First-principles data

r²SCAN shifted to the HSE06 gap predicts that LiDyO2 (Pnma) has a refractive index for 589 nm light polarised parallel to the a-axis of 1.86, a refractive index at 589 nm for light polarized along b of 1.90 and a refractive index n in the crystallographic c direction at λ = 589 nm of 1.83.
r²SCAN shifted to the HSE06 gap gives FePa2S6 (P2_1/c) a refractive index at 589 nm for light polarized along b of 3.55, a refractive index at 589 nm for light polarized almost perpendicular to the bc plane of 3.50 and a RI at 589 nm (6° from the c axis) of 4.01.
r²SCAN shifted to the HSE06 gap predicts that K3Y(BO3)2 (Pnnm) has a refractive index for 589 nm light polarised parallel to the a-axis of 1.62, a refractive index at 589 nm for light polarized along b of 1.65 and a refractive index n in the crystallographic c direction at λ = 589 nm of 1.65.
r²SCAN+U shifted to the HSE06 gap gives Fe4Ti2O9 (P-1) a RI at 589 nm (47° from the c axis) of 1.95, a principal refractive index at 589 nm (39° from a) of 2.30 and a RI at 589 nm (46° from the c axis) of 2.44.
r²SCAN shifted to the HSE06 gap gives SrGaS3 (P-1) a principal refractive index at 589 nm (33° from a) of 2.22, a n(589 nm) at 47° from the b axis of 2.33 and a n(589 nm) at 49° from the b axis of 2.46.
r²SCAN+rVV10 shifted to the HSE06 gap gives C34H18O2 (C2) a RI at 589 nm (16° from the c axis) of 1.86, a refractive index at 589 nm for light polarized along b of 2.33 and a principal refractive index at 589 nm (28° from a) of 2.35.
r²SCAN+U shifted to the HSE06 gap gives CrVO4-type TiPO4 (Cmcm) a refractive index for 589 nm light polarised parallel to the a-axis of 1.78, a refractive index at 589 nm for light polarized along b of 1.91 and a refractive index n in the crystallographic c direction at λ = 589 nm of 1.85.
r²SCAN+rVV10 shifted to the HSE06 gap gives C12H8N2O4Zn (Fdd2) a refractive index for 589 nm light polarised parallel to the a-axis of 1.79, a refractive index at 589 nm for light polarized along b of 1.85 and a refractive index n in the crystallographic c direction at λ = 589 nm of 1.65.
r²SCAN+rVV10 shifted to the HSE06 gap gives C15H18O3S2 (Cc) a refractive index at 589 nm for light polarized along b of 1.70, an index of refraction for 589 nm light polarized perpendicular to the bc-plane of 1.74 and a refractive index n in the crystallographic c direction at λ = 589 nm of 1.90.
r²SCAN+rVV10 shifted to the HSE06 gap predicts that C10H5BrO3 (P-1) has a n(589 nm) at 14° from the b axis of 1.57, a principal refractive index at 589 nm (20° from a) of 2.09 and a RI at 589 nm (19° from the c axis) of 2.24.
r²SCAN+rVV10 shifted to the HSE06 gap predicts that Ba3Ge2P4 (C2/c) has a RI at 589 nm (9° from the c axis) of 3.44, a refractive index at 589 nm for light polarized along b of 3.49 and a refractive index at 589 nm for light polarized almost perpendicular to the bc plane of 3.73.
r²SCAN+rVV10 shifted to the HSE06 gap gives cotunnite-type barium diiodide a refractive index for 589 nm light polarised parallel to the a-axis of 2.10, a refractive index at 589 nm for light polarized along b of 2.11 and a refractive index n in the crystallographic c direction at λ = 589 nm of 2.12.